* vacancy-compensated La-doped Pca2₁ Hf0.25Zr0.75O2, La on 12.5% of cation sites and vacancies on 3.12% of O sites, stress-free, one Zr21Hf7La4O62 SQS, monodomain, 1 = long axis, 3 = polarization direction with fluorite as the nonpolar reference: GGA-PBEsol (remark: not checked against measurements; the polar phase is strongly distorted) elastic constant C11 290 GPa, elastic constant C22 365 GPa, elastic constant C33 353 GPa, elastic constant C23 133 GPa, elastic constant C13 100 GPa, elastic constant C12 120 GPa
* Hf0.5Zr0.5O2 (polar orthorhombic, No. 29) doped with Sc on 3.12% of cation sites and H on 1.56% of anion sites, stress-free, one Zr16Hf15ScO63H SQS, monodomain, 1 = long axis, 3 = polarization direction with fluorite as the nonpolar reference: DFT-LDA (remark: not checked against measurements) elastic constant C11 412 GPa, elastic constant C22 400 GPa, elastic constant C33 387 GPa, elastic constant C23 136 GPa, elastic constant C13 131 GPa, elastic constant C12 167 GPa